Relaxed structures from a DFT study of Cu on Ga's site at the As core of the perfect 60° dislocation in GaAs (F-43m)

They can include metastable forms and reference structures, such as a clean host or a free molecule. Learned potentials proposed many of the starting structures, and made any amorphous part.

The defect in the dipole's cell (As288CuGa287, charge +1), relaxed in r2SCAN:
576
Lattice="18.9511 -19.7375 -0.8986 22.6495 19.7375 0.508 0 0 16.0337" pbc="T T T"
As 24.82 -0.434 -0.237
Ga 18.342 -2.906 -0.079
As 23.01 -3.71 -0.006
Ga 25.318 -2.872 0.002
As 20.877 -6.993 0.15
Ga 23.182 -6.174 0.128
As 20.643 -16.86 0.214
Ga 23.024 -16.025 0.208
As 23.191 -13.559 0.235
Ga 25.556 -12.766 0.248
As 25.609 -10.275 0.224
Ga 20.932 -9.452 0.216
As 27.959 -6.921 0.197
Ga 16.288 -6.113 0.23
As 16.099 -3.674 0.154
As 30.336 -3.437 0.183
Ga 16.12 -16.032 0.272
As 16.277 -13.577 0.334
Ga 18.582 -12.739 0.267
As 18.627 -10.284 0.267
Ga 27.955 -9.44 0.263
Ga 30.301 -5.994 0.266
Ga 14.08 -9.441 0.407
As 14.035 -7.01 0.423
As 11.144 -0.598 0.371
As 11.799 -10.27 0.528
Ga 11.729 -2.955 0.459
Ga 32.874 -2.74 0.493
Ga 9.502 -6.357 0.643
As 7.184 -7.038 0.743
As 40.425 -0.436 0.669
As 33.5 -0.317 0.739
Ga 35.91 0.445 0.698
As 9.547 -3.975 0.804
As 36.459 2.87 0.843
Ga 5.18 -2.855 0.888
Ga 32.141 3.978 1.014
Ga 34.452 7.059 0.972
As 5.712 -0.439 1.079
Ga 8.138 0.336 1.071
Ga 1.196 0.442 1.053
As 8.821 2.748 1.137
As 29.905 3.116 1.149
As 32.139 6.368 1.071
As 11.313 6.006 1.242
Ga 27.567 7.079 1.248
Ga 29.829 10.289 1.177
Ga 11.355 3.457 1.257
Ga 13.651 6.921 1.319
As 13.659 9.443 1.269
As 27.534 9.501 1.267
Ga 16.003 10.268 1.345
Ga 25.337 13.587 1.349
As 16.225 2.788 1.447
Ga 25.445 3.742 1.414
As 18.394 6.127 1.403
As 25.318 6.188 1.357
Ga 20.703 6.966 1.403
As 20.667 9.432 1.377
Ga 22.973 10.274 1.355
As 23.032 12.734 1.386
As 16.066 12.758 1.352
Ga 18.426 13.555 1.398
As 25.512 16.039 1.429
As 14.379 -0.615 1.481
As 23.209 2.856 1.501
Ga 18.534 3.652 1.484
As 18.623 16.02 1.461
Ga 20.997 16.863 1.471
Ga 16.629 0.309 1.63
As 21.356 -0.446 1.734
Ga 23.614 0.416 1.724
As 28.272 -0.358 1.768
As 19.503 -3.725 1.978
Ga 21.781 -2.887 1.967
As 24.39 -6.978 2.149
Ga 19.698 -6.175 2.146
As 26.601 -3.657 2.052
Cu 14.955 -2.883 2.065
Ga 28.947 -2.773 2.115
Ga 30.267 0.904 2.061
Ga 19.535 -16.022 2.225
Ga 22.042 -12.734 2.24
As 22.096 -10.269 2.224
Ga 24.426 -9.454 2.218
As 17.42 -7.012 2.224
Ga 26.717 -6.138 2.176
As 17.197 -16.882 2.264
As 19.711 -13.565 2.265
As 29.119 -10.318 2.287
Ga 17.49 -9.454 2.274
As 31.478 -6.889 2.301
Ga 15.183 -12.723 2.352
As 15.204 -10.288 2.387
Ga 12.925 -6.174 2.452
Ga 33.855 -6.125 2.451
As 12.812 -3.731 2.509
As 34.015 -3.638 2.504
Ga 10.668 -9.49 2.556
As 10.659 -7.08 2.622
Ga 36.451 -2.864 2.571
As 36.968 -0.431 2.691
Ga 39.349 0.421 2.682
Ga 6.082 -6.205 2.767
Ga 8.471 -3.082 2.814
Ga 32.568 0.732 2.786
As 6.169 -3.774 2.869
Ga 35.461 3.793 2.865
As 33.171 3.087 2.986
As 35.542 6.215 2.953
As 9.044 -0.716 3.103
As 2.27 -0.415 3.052
Ga 4.649 0.436 3.081
As 5.203 2.863 3.109
Ga 7.651 3.622 3.136
Ga 31.008 7.132 3.097
Ga 28.765 3.911 3.169
As 7.76 6.113 3.158
As 28.728 6.321 3.235
Ga 10.14 6.89 3.228
As 30.988 9.539 3.159
As 12.655 2.7 3.295
As 14.876 6.111 3.344
Ga 12.489 10.316 3.252
Ga 26.397 10.304 3.285
As 26.433 12.741 3.337
Ga 13.136 0.219 3.366
As 26.601 2.916 3.424
Ga 14.977 3.62 3.408
As 21.878 6.148 3.412
Ga 17.202 6.955 3.392
Ga 24.158 7 3.364
As 17.18 9.436 3.357
As 24.115 9.452 3.352
Ga 19.508 10.257 3.38
As 19.574 12.725 3.399
Ga 21.903 13.562 3.398
Ga 24.438 16.889 3.447
As 19.753 2.837 3.513
Ga 22.029 3.689 3.489
As 22.102 16.022 3.466
As 17.866 -0.47 3.686
Ga 20.134 0.385 3.693
Ga 27.041 0.497 3.72
As 24.819 -0.434 3.77
Ga 18.233 -2.915 3.915
As 15.971 -3.823 4.001
As 23.006 -3.712 3.999
Ga 25.314 -2.871 4.01
Ga 23.181 -6.175 4.137
As 20.643 -16.861 4.222
Ga 23.024 -16.026 4.217
As 23.19 -13.56 4.244
As 25.609 -10.276 4.232
Ga 20.931 -9.455 4.226
As 20.876 -6.995 4.159
As 27.959 -6.922 4.205
Ga 16.281 -6.218 4.25
As 30.336 -3.438 4.191
Ga 16.12 -16.034 4.28
As 16.276 -13.579 4.343
Ga 25.555 -12.766 4.257
Ga 18.582 -12.741 4.276
As 18.626 -10.286 4.275
Ga 27.955 -9.441 4.272
Ga 30.301 -5.995 4.274
Ga 14.069 -9.485 4.407
As 14.016 -7.067 4.423
As 11.127 -0.593 4.405
As 11.787 -10.29 4.537
Ga 11.616 -2.971 4.487
Ga 32.875 -2.741 4.501
Ga 9.488 -6.358 4.646
As 7.173 -7.042 4.747
As 40.425 -0.436 4.678
As 33.498 -0.317 4.747
Ga 35.909 0.445 4.706
As 9.455 -3.976 4.789
Ga 5.176 -2.854 4.898
As 36.458 2.869 4.852
Ga 32.137 3.971 5.02
Ga 34.444 7.043 4.978
As 5.705 -0.439 5.091
Ga 8.127 0.337 5.085
Ga 1.196 0.441 5.061
As 8.817 2.746 5.148
As 32.132 6.359 5.079
As 29.902 3.11 5.155
Ga 29.822 10.287 5.183
Ga 11.354 3.446 5.265
As 11.314 5.999 5.251
Ga 13.65 6.915 5.326
Ga 27.564 7.076 5.255
As 13.659 9.439 5.276
As 27.529 9.497 5.274
Ga 25.443 3.739 5.421
As 18.402 6.143 5.41
As 25.315 6.185 5.364
Ga 20.708 6.975 5.41
As 20.67 9.438 5.385
Ga 16.003 10.266 5.353
Ga 22.974 10.278 5.363
As 23.032 12.736 5.394
As 16.066 12.756 5.36
Ga 18.426 13.554 5.405
Ga 25.336 13.588 5.357
As 25.509 16.04 5.438
As 14.43 -0.562 5.512
As 16.243 2.822 5.457
As 23.206 2.853 5.509
Ga 18.546 3.674 5.491
As 18.624 16.02 5.469
Ga 20.998 16.863 5.479
Ga 16.656 0.37 5.649
As 21.347 -0.447 5.739
Ga 23.608 0.412 5.729
As 28.27 -0.36 5.775
As 19.46 -3.728 5.967
Ga 14.919 -2.954 6.029
Ga 21.753 -2.891 5.953
As 26.6 -3.659 6.057
Ga 28.946 -2.774 6.122
Ga 30.266 0.899 6.068
Ga 19.534 -16.024 6.234
Ga 22.041 -12.736 6.248
As 22.096 -10.271 6.233
Ga 24.426 -9.455 6.226
As 17.428 -7.032 6.249
As 24.39 -6.979 6.157
Ga 19.697 -6.176 6.152
Ga 26.717 -6.139 6.184
As 17.197 -16.883 6.273
As 19.71 -13.565 6.275
As 29.12 -10.32 6.294
Ga 17.489 -9.473 6.29
As 31.479 -6.89 6.309
Ga 15.182 -12.729 6.362
As 15.201 -10.296 6.397
Ga 12.872 -6.257 6.437
As 12.732 -3.844 6.449
Ga 33.856 -6.125 6.459
As 34.016 -3.638 6.512
Ga 10.641 -9.518 6.562
As 10.617 -7.12 6.625
Ga 36.453 -2.864 6.579
As 36.967 -0.431 6.7
Ga 39.349 0.42 6.69
Ga 6.08 -6.205 6.775
Ga 8.453 -3.084 6.835
Ga 32.566 0.731 6.794
As 6.156 -3.775 6.884
Ga 35.46 3.79 6.875
As 33.169 3.086 6.994
As 35.54 6.212 6.962
As 9.044 -0.721 7.114
As 2.268 -0.415 7.062
Ga 4.645 0.437 7.092
As 5.202 2.863 7.119
Ga 7.65 3.622 7.147
Ga 30.997 7.117 7.106
Ga 28.761 3.902 7.176
As 7.76 6.112 7.167
As 28.718 6.31 7.243
Ga 10.141 6.888 7.236
As 30.967 9.518 7.166
As 12.666 2.697 7.304
Ga 12.49 10.315 7.26
Ga 26.397 10.305 7.293
As 26.431 12.741 7.345
Ga 13.15 0.225 7.408
As 26.596 2.91 7.432
Ga 14.985 3.63 7.419
As 14.878 6.117 7.354
As 21.882 6.155 7.42
Ga 17.205 6.961 7.401
Ga 24.161 7.004 7.372
As 17.181 9.44 7.366
As 24.116 9.454 7.36
Ga 19.51 10.26 7.388
As 19.575 12.728 7.408
Ga 21.904 13.563 7.407
As 19.761 2.852 7.522
Ga 22.037 3.697 7.498
As 22.102 16.023 7.475
Ga 24.437 16.889 7.458
As 17.888 -0.451 7.701
Ga 20.15 0.403 7.706
Ga 27.038 0.492 7.727
As 24.815 -0.435 7.776
As 22.993 -3.711 7.993
Ga 18.322 -2.888 7.971
Ga 25.305 -2.874 8.008
Ga 23.18 -6.174 8.143
As 16.084 -3.76 8.074
As 20.642 -16.861 8.232
Ga 23.023 -16.027 8.226
As 25.61 -10.276 8.24
Ga 20.931 -9.456 8.233
As 20.875 -6.994 8.166
As 27.96 -6.921 8.212
Ga 16.27 -6.198 8.241
As 30.337 -3.438 8.198
Ga 16.119 -16.035 8.29
As 23.191 -13.561 8.252
Ga 25.555 -12.766 8.265
Ga 18.582 -12.745 8.288
As 18.628 -10.291 8.29
Ga 27.956 -9.441 8.279
Ga 30.302 -5.995 8.282
As 16.276 -13.581 8.354
Ga 14.072 -9.476 8.415
As 14.012 -7.054 8.424
As 11.139 -0.629 8.4
As 11.788 -10.287 8.542
Ga 11.639 -3.004 8.469
Ga 32.876 -2.741 8.509
Ga 9.479 -6.364 8.655
As 40.424 -0.435 8.688
Ga 35.909 0.444 8.715
As 7.166 -7.048 8.757
As 9.469 -3.983 8.793
As 33.498 -0.317 8.755
Ga 5.172 -2.854 8.915
As 36.457 2.868 8.861
Ga 32.138 3.971 9.029
Ga 34.446 7.046 8.987
As 5.706 -0.439 9.098
Ga 8.13 0.336 9.095
Ga 1.194 0.441 9.071
As 32.132 6.359 9.087
As 8.821 2.745 9.156
As 29.902 3.11 9.164
Ga 29.817 10.282 9.192
Ga 11.36 3.446 9.274
As 11.316 5.999 9.259
Ga 13.652 6.921 9.335
Ga 27.564 7.074 9.264
As 13.659 9.443 9.285
As 27.525 9.495 9.283
Ga 25.446 3.74 9.43
As 18.405 6.149 9.42
As 25.314 6.186 9.373
Ga 20.711 6.979 9.419
As 20.672 9.442 9.393
Ga 16.004 10.269 9.362
Ga 22.976 10.279 9.372
As 23.032 12.737 9.403
As 16.067 12.758 9.369
Ga 18.427 13.555 9.415
Ga 25.337 13.588 9.366
As 14.442 -0.541 9.542
As 16.25 2.832 9.467
As 23.21 2.858 9.519
Ga 18.553 3.682 9.501
As 18.625 16.021 9.479
As 25.507 16.04 9.45
Ga 21.001 16.863 9.49
Ga 16.676 0.383 9.664
Ga 23.617 0.417 9.74
As 21.359 -0.442 9.75
As 28.27 -0.36 9.783
As 19.514 -3.719 9.999
Ga 21.791 -2.884 9.975
As 26.599 -3.658 10.059
Ga 14.934 -2.922 10.07
Ga 28.946 -2.774 10.126
Ga 30.266 0.899 10.076
Ga 19.534 -16.023 10.244
As 22.096 -10.271 10.24
Ga 24.426 -9.454 10.233
As 17.422 -7.011 10.247
As 24.391 -6.978 10.164
Ga 19.702 -6.173 10.161
Ga 26.717 -6.138 10.19
As 17.196 -16.881 10.284
As 19.711 -13.565 10.286
Ga 22.042 -12.736 10.256
As 29.12 -10.318 10.302
Ga 17.488 -9.458 10.296
As 31.478 -6.889 10.318
Ga 15.182 -12.723 10.371
As 15.201 -10.288 10.406
Ga 12.878 -6.256 10.448
As 12.753 -3.844 10.444
Ga 33.856 -6.124 10.468
As 34.015 -3.638 10.521
Ga 10.644 -9.517 10.569
As 10.62 -7.119 10.631
Ga 36.451 -2.864 10.589
As 36.967 -0.43 10.709
Ga 39.348 0.422 10.7
Ga 6.08 -6.206 10.785
Ga 8.468 -3.09 10.839
Ga 32.566 0.731 10.804
As 6.167 -3.777 10.894
Ga 35.46 3.792 10.884
As 33.17 3.086 11.002
As 35.541 6.215 10.971
As 9.047 -0.723 11.119
As 2.269 -0.415 11.07
Ga 4.646 0.436 11.1
As 5.203 2.863 11.127
Ga 30.999 7.118 11.114
Ga 7.652 3.621 11.154
Ga 28.763 3.904 11.186
As 7.761 6.112 11.175
Ga 10.141 6.891 11.242
As 30.969 9.519 11.174
As 12.668 2.705 11.316
As 28.72 6.311 11.252
Ga 12.49 10.317 11.268
Ga 26.398 10.305 11.303
Ga 13.159 0.237 11.438
As 26.598 2.913 11.441
Ga 14.988 3.636 11.43
As 14.879 6.122 11.363
As 21.883 6.158 11.429
Ga 17.207 6.965 11.41
Ga 24.163 7.005 11.381
As 17.182 9.443 11.375
As 24.116 9.456 11.369
Ga 19.511 10.262 11.398
As 19.576 12.729 11.417
As 26.432 12.741 11.355
Ga 21.906 13.564 11.417
As 19.765 2.856 11.531
Ga 22.04 3.701 11.508
As 22.105 16.023 11.487
Ga 24.442 16.888 11.473
As 17.897 -0.444 11.713
Ga 20.159 0.408 11.716
Ga 27.042 0.495 11.737
As 24.82 -0.434 11.787
As 23.021 -3.709 12.008
Ga 18.34 -2.881 11.983
Ga 25.325 -2.872 12.021
As 16.1 -3.743 12.098
As 20.643 -16.861 12.24
Ga 23.024 -16.026 12.233
As 25.609 -10.274 12.248
Ga 20.933 -9.455 12.241
As 20.88 -6.996 12.171
As 27.959 -6.92 12.221
Ga 23.186 -6.173 12.152
As 30.334 -3.437 12.206
Ga 16.119 -16.029 12.3
As 23.191 -13.559 12.26
Ga 25.556 -12.765 12.272
Ga 18.58 -12.736 12.296
As 18.625 -10.279 12.298
Ga 27.956 -9.44 12.287
Ga 16.277 -6.181 12.252
Ga 30.301 -5.994 12.29
As 16.275 -13.573 12.364
Ga 14.075 -9.465 12.426
As 14.018 -7.043 12.438
As 11.142 -0.629 12.406
Ga 11.666 -2.999 12.473
Ga 32.874 -2.74 12.518
As 11.791 -10.282 12.551
Ga 9.488 -6.364 12.664
As 40.424 -0.436 12.696
Ga 35.909 0.447 12.724
As 7.173 -7.046 12.764
As 9.493 -3.982 12.799
As 33.498 -0.316 12.765
Ga 5.194 -2.858 12.929
As 36.457 2.871 12.87
Ga 32.14 3.974 13.038
Ga 34.448 7.051 12.995
As 5.708 -0.438 13.106
Ga 8.13 0.333 13.099
Ga 1.195 0.441 13.079
As 32.134 6.362 13.096
As 8.82 2.744 13.163
As 29.904 3.112 13.174
Ga 29.821 10.284 13.201
Ga 11.355 3.455 13.279
As 11.314 6.005 13.266
Ga 13.652 6.921 13.344
Ga 27.565 7.076 13.273
As 13.659 9.443 13.294
As 27.529 9.497 13.292
Ga 25.447 3.742 13.44
As 18.406 6.151 13.428
As 25.316 6.188 13.383
Ga 20.712 6.981 13.428
As 20.673 9.443 13.403
Ga 16.004 10.268 13.371
Ga 22.978 10.28 13.381
As 23.035 12.739 13.413
As 16.066 12.758 13.378
Ga 18.426 13.554 13.424
Ga 25.34 13.589 13.377
As 16.251 2.836 13.475
As 23.21 2.86 13.528
Ga 18.553 3.685 13.51
As 18.623 16.02 13.487
As 25.522 16.041 13.464
Ga 20.997 16.863 13.497
As 14.441 -0.54 13.557
Ga 16.672 0.386 13.672
Ga 23.618 0.419 13.749
As 21.362 -0.441 13.761
As 28.272 -0.359 13.793
As 19.543 -3.723 13.993
Ga 21.809 -2.882 13.982
As 26.602 -3.657 14.076
Ga 14.986 -2.915 14.123
Ga 28.948 -2.774 14.139
Ga 30.267 0.902 14.086
As 22.096 -10.269 14.249
Ga 24.427 -9.454 14.242
As 24.391 -6.977 14.174
Ga 19.707 -6.174 14.165
Ga 26.718 -6.138 14.201
As 17.198 -16.882 14.29
Ga 19.535 -16.022 14.251
As 19.711 -13.564 14.291
Ga 22.042 -12.734 14.264
As 29.119 -10.317 14.311
Ga 17.488 -9.441 14.307
As 17.423 -6.994 14.262
As 31.478 -6.888 14.326
Ga 15.183 -12.713 14.382
As 15.202 -10.275 14.419
Ga 12.886 -6.24 14.467
Ga 33.855 -6.124 14.476
As 12.783 -3.825 14.459
As 34.014 -3.638 14.53
Ga 10.649 -9.51 14.579
As 10.63 -7.112 14.642
Ga 36.451 -2.864 14.597
As 36.967 -0.431 14.716
Ga 39.349 0.422 14.708
Ga 6.089 -6.206 14.794
Ga 32.568 0.733 14.813
As 6.199 -3.778 14.91
Ga 8.512 -3.096 14.859
Ga 35.461 3.797 14.893
As 33.171 3.09 15.012
As 35.543 6.22 14.981
As 9.053 -0.722 15.122
As 2.27 -0.415 15.078
Ga 4.648 0.438 15.108
As 5.203 2.864 15.135
Ga 31.001 7.122 15.123
Ga 7.652 3.623 15.161
Ga 28.763 3.906 15.195
As 7.76 6.114 15.183
As 30.974 9.523 15.183
As 12.661 2.722 15.319
As 28.722 6.314 15.261
Ga 10.14 6.892 15.25
Ga 12.489 10.318 15.277
Ga 26.401 10.307 15.313
Ga 14.983 3.634 15.436
As 14.879 6.121 15.373
As 21.883 6.157 15.437
Ga 17.205 6.961 15.419
Ga 24.162 7.006 15.391
As 17.182 9.44 15.385
As 24.118 9.456 15.378
Ga 19.51 10.26 15.407
As 19.575 12.727 15.426
As 26.439 12.743 15.365
Ga 21.904 13.563 15.425
Ga 13.17 0.269 15.452
As 19.762 2.853 15.538
As 26.599 2.914 15.45
Ga 22.037 3.7 15.517
As 22.102 16.022 15.492
Ga 24.437 16.889 15.475
As 17.896 -0.46 15.71
Ga 20.151 0.406 15.724
Ga 27.041 0.495 15.746
